DFT results

## C2/m NbSb2(001) on I-42m Zr3GeO8(001)
r2SCAN+rVV10 results
minimum interfacial distance: 2.05 angstrom
interface dipole: -0.30 eV

## Fe (100) on top of Cu2HgGeS4 (001)
r2SCAN+rVV10 results
minimum interfacial distance: 2.31 angstrom
interface dipole: -0.99 eV

## Ir3Si4 (100) on top of Te (10-10)
r2SCAN+rVV10 results
minimum interfacial distance: 2.54 angstrom
interface dipole: 0.14 eV

## Ni2B (101) on top of KrF2 (101)
r2SCAN+rVV10 results
minimum interfacial distance: 1.92 angstrom
interface dipole: -0.85 eV